Compound	Symmetry	Method	Result
Ag2 Fe2 Y5	Cmce	r2SCAN	EFG Vzz (Fe) 2.70 ×10²¹ V/m²; Fe quadrupolar asymmetry parameter ηQ 0.58; EFG Vzz (Ag) -6.75 ×10²¹ V/m²; Ag quadrupolar asymmetry parameter ηQ 0.81
C2 O1 Zr8	C2/m	r2SCAN	EFG Vzz (C) 1.48 ×10²¹ V/m²; C quadrupolar asymmetry parameter ηQ 0.22; EFG Vzz (O) -1.60 ×10²¹ V/m²; O quadrupolar asymmetry parameter ηQ 0.14; magnitude of e²qQ/h at the O site 0.988 MHz; max. NQR freq. (O) 0.295 MHz
MgMnS2	R3m	r2SCAN	EFG Vzz (Mg) 0.159 ×10²¹ V/m²; Mg quadrupolar asymmetry parameter ηQ 0.16; magnitude of e²qQ/h at the Mg site 0.766 MHz; max. NQR freq. (Mg) 0.229 MHz; EFG Vzz (Mn) -0.42 ×10²¹ V/m²; Mn quadrupolar asymmetry parameter ηQ 0.77
Al2 Au1 Sc2	P4/mbm	r2SCAN	EFG Vzz (Sc) -3.12 ×10²¹ V/m²; Sc quadrupolar asymmetry parameter ηQ 0.18; magnitude of e²qQ/h at the Sc site 16.6 MHz; max. NQR freq. (Sc) 3.55 MHz; EFG Vzz (Al) -1.54 ×10²¹ V/m²; Al quadrupolar asymmetry parameter ηQ 0.04
Hf2 N3 Sc2	C2/m	r2SCAN	EFG Vzz (Sc) -1.70 ×10²¹ V/m²; Sc quadrupolar asymmetry parameter ηQ 0.20; magnitude of e²qQ/h at the Sc site 9.06 MHz; max. NQR freq. (Sc) 1.93 MHz; EFG Vzz (Hf) 9.85 ×10²¹ V/m²; Hf quadrupolar asymmetry parameter ηQ 0.08
Au3 Bi4 Pd2	C2/m	r2SCAN	EFG Vzz (Pd) -3.63 ×10²¹ V/m²; Pd quadrupolar asymmetry parameter ηQ 0.50; magnitude of e²qQ/h at the Pd site 57.9 MHz; max. NQR freq. (Pd) 16.6 MHz
Cs1 Fe1 O8 S2	P-3m1	r²SCAN+U	EFG Vzz (S) -3.32 ×10²¹ V/m²; S quadrupolar asymmetry parameter ηQ 0.01; magnitude of e²qQ/h at the S site 5.57 MHz; max. NQR freq. (S) 2.78 MHz
Na1 Rb1 S3 Ti1	Cmcm	r²SCAN+rVV10	EFG Vzz (Rb) 4.50 ×10²¹ V/m²; Rb quadrupolar asymmetry parameter ηQ 0.59; magnitude of e²qQ/h at the Rb site 14.5 MHz; max. NQR freq. (Rb) 7.67 MHz; EFG Vzz (Na) 0.37 ×10²¹ V/m²; Na quadrupolar asymmetry parameter ηQ 0.83
Cu1 K1 Te3 U1	Cmcm	r²SCAN+rVV10	EFG Vzz (K) 0.30 ×10²¹ V/m²; K quadrupolar asymmetry parameter ηQ 0.14; magnitude of e²qQ/h at the K site 0.442 MHz; max. NQR freq. (K) 0.222 MHz; EFG Vzz (Cu) -0.41 ×10²¹ V/m²; Cu quadrupolar asymmetry parameter ηQ 0.17
Y3ZrO	Pm-3m	r2SCAN	EFG Vzz (Y) -5.62 ×10²¹ V/m²; Y quadrupolar asymmetry parameter ηQ 0.00; EFG Vzz (Zr) 0.16 ×10²¹ V/m²; Zr quadrupolar asymmetry parameter ηQ 0.00; magnitude of e²qQ/h at the Zr site 0.700 MHz; max. NQR freq. (Zr) 0.210 MHz
P1 Pd3 Sr1	P4/nmm	r2SCAN	EFG Vzz (Sr) -0.69 ×10²¹ V/m²; Sr quadrupolar asymmetry parameter ηQ 0.00; magnitude of e²qQ/h at the Sr site 5.06 MHz; max. NQR freq. (Sr) 0.843 MHz; EFG Vzz (P) -0.25 ×10²¹ V/m²; P quadrupolar asymmetry parameter ηQ 0.00
Cl1 Cs4 F1 Te1	P2_1/m	r²SCAN+rVV10	EFG Vzz (Te) -2.84 ×10²¹ V/m²; Te quadrupolar asymmetry parameter ηQ 0.93; EFG Vzz (Cl) -1.58 ×10²¹ V/m²; Cl quadrupolar asymmetry parameter ηQ 0.08; magnitude of e²qQ/h at the Cl site 3.12 MHz; max. NQR freq. (Cl) 1.56 MHz
Mn1 Pt1 Rh3	P2_1/m	r2SCAN	EFG Vzz (Mn) -1.06 ×10²¹ V/m²; Mn quadrupolar asymmetry parameter ηQ 0.77; magnitude of e²qQ/h at the Mn site 8.43 MHz; max. NQR freq. (Mn) 2.31 MHz
LaZr2Pd9	P4/mmm	r2SCAN	EFG Vzz (La) -1.11 ×10²¹ V/m²; La quadrupolar asymmetry parameter ηQ 0.00; magnitude of e²qQ/h at the La site 5.50 MHz; max. NQR freq. (La) 1.18 MHz; EFG Vzz (Zr) -0.62 ×10²¹ V/m²; Zr quadrupolar asymmetry parameter ηQ 0.00
In1 Si2 Sr2	P4/mbm	r2SCAN	EFG Vzz (Sr) 3.16 ×10²¹ V/m²; Sr quadrupolar asymmetry parameter ηQ 0.28; magnitude of e²qQ/h at the Sr site 23.3 MHz; max. NQR freq. (Sr) 3.86 MHz; EFG Vzz (In) -9.20 ×10²¹ V/m²; In quadrupolar asymmetry parameter ηQ 0.00
YScCS	R3m	r2SCAN	EFG Vzz (C) 0.26 ×10²¹ V/m²; C quadrupolar asymmetry parameter ηQ 0.00; EFG Vzz (S) 1.10 ×10²¹ V/m²; S quadrupolar asymmetry parameter ηQ 0.00; magnitude of e²qQ/h at the S site 1.84 MHz; max. NQR freq. (S) 0.921 MHz